Simulation summary

According to rev-vdW-DF2//r2SCAN+rVV10, the etch step *Al + *OH + HF(g) → *Al-F + H2O(g) (HF turning OH into H2O) on amorphous Al2O3 with a surface OH concentration of 7.2 × 10¹⁴ cm⁻² (cell area 1.11 nm²) (remark: not checked against measurements; a better way to the gas may need less; one patch of a glass that a learned potential made; other bonds change too; the surface is metastable, as it has a lower form) has an energy change on desorption of the gaseous product of 0.80 eV. According to RPBE//r2SCAN+rVV10, the etch step *In + *PH2 + HBr(g) → *In-Br + PH3(g) (HBr turning PH2 into PH3; once the site has reacted with 2 HBr) on clean InP(110) (cell area 1.47 nm²) (remark: not checked against measurements; a better way to the gas may need less; the reference surface relaxed to a lower form) has an energy change on desorption of the gaseous product of 0.49 eV. According to RPBE//r2SCAN+rVV10, the etch step (*N)2(*NH)SiH + HF(g) + NH3(g) → (*N)(*NH)SiHF + *NH + NH3(g) (HF breaking the Si-N back bond (to *N), with NH3 as the proton's relay) on (0001) β-Si3N4 bearing 6.0 Si-H bonds and 6.0 NH groups per nm² (in-plane cell area of 1.50 nm²) (remark: not checked against measurements; a better way to the gas may need less) has an E_des of the gaseous product of 0.07 eV. According to rev-vdW-DF2//r2SCAN+rVV10, the etch step (*Ge)2(*GeH)GeH + Br(g) → (*Ge)2(*GeH)Ge• + HBr(g) (Br• taking H) on (2×1)-reconstructed Ge(100) surface with each dimer atom capped by a single H (in-plane cell area of 1.28 nm²) (remark: not checked against measurements; the path is probably at a poor site) has an E_des of the gaseous product of 0.29 eV. At the HSE06-D3(BJ)//r2SCAN+rVV10 level, the etch step (*Si)(*SiF)2SiF + H2O(g) → (*Si)(*SiF)2Si(OH) + HF(g) (H2O replacing F) on slab of Si(110) whose top-layer atoms are each capped with one F (in-plane cell area of 1.25 nm²) (remark: not checked against measurements; includes a rearrangement after desorption) shows an E_des of the gaseous product of -0.28 eV. At the HSE06-D3(BJ)//r2SCAN+rVV10 level, the etch step *Ge + *OH + HBr(g) → *Ge-Br + H2O(g) (HBr turning OH into H2O; once the site has reacted with 1 HBr) on bare (110)-oriented rutile GeO2 surface (in-plane cell area of 1.07 nm²) (remark: not checked against measurements; a better way to the gas may need less; sensitive to the slab's thickness) shows an E_des of the gaseous product of 2.07 eV. At the r2SCAN+rVV10 level, the etch step *OH + *OH → *O + H2O(g) (H2O forming from OH and a neighbouring OH; once the site has reacted with 2 HBr) on pristine bixbyite Y2O3(111) (in-plane cell area of 1.94 nm²) (remark: not checked against measurements; a better way to the gas may need less) shows an E_des of the gaseous product of 1.42 eV. According to RPBE//r2SCAN+rVV10, the etch step *AsH2 + *AsH → *As + AsH3(g) (AsH3 forming from AsH2 and a neighbouring AsH; once the site has reacted with 3 HCl) on clean GaAs(110) surface (in-plane cell area of 1.35 nm²) (remark: not checked against measurements; a better way to the gas may need less; the product's form varies between like surfaces) has an E_des of the gaseous product of -0.17 eV.